Calculated properties

Formula  Symmetry  System  Theory  Result
Zr2PtSi2  P4/mbm  Ir dopant on a Pt site (Ir_Pt), substitution level 1/6  DFT-r2SCAN  average DOS within approximately ±0.4 eV of the Fermi level 0.405 states/eV per atom
MoOCl3  C2  -  rVV10  maximum site-projected spin moment 0.457 μB